Q: What does DFT (LDA) give for Co₂FeScC [P4/mmm, #123]?
A: The near-Fermi-level density of states (DOS, window half-width ≈ 0.4 eV) is 0.799 states/eV per atom, the spin polarization P close to the Fermi level is -22.84 % and the maximum local spin moment is 0.391 μ_B.

Q: What does DFT (r2SCAN) give for V_H⁰ in IrK₂RbH₆ [Fm3̄m, #225] (30-atom supercell, referenced to the pure elements)?
A: The formation energy E_f is 1.51 eV.

Q: What does HSEsol give for the (110) face of Al₄Pd₅Mg [P4/mmm, #123] (8.6 Å thick)?
A: The vacuum work function is 4.70 eV.

Q: What does BEEF-vdW give for PdV [P4/nmm, #129]?
A: The near-Fermi-level density of states (DOS, window half-width ≈ 0.2 eV) is 1.219 states/eV per atom.

Task: estimate the EAM (force field) result for PtAu4Ag [Cmc21].
Answer: bulk modulus 159 GPa

Q: What does DFT-PBEsol give for the (101) face of Sc₂Ge [P4/nmm, #129] (10.6 Å thick)?
A: The near-Fermi-level density of states (DOS, window half-width ≈ 0.2 eV) is 1.371 states/eV per atom.

Q: What does SCAN+rVV10 give for a thin film exposing the (001) face of Sn₂CuLi₂ (around 10 Å in thickness)?
A: The vacuum work function is 3.93 eV.

Q: What does HSE03 give for the (100) face of CuRuCaSi₂ [I4̄m2, #119] (9.9 Å thick)?
A: The vacuum work function is 4.00 eV.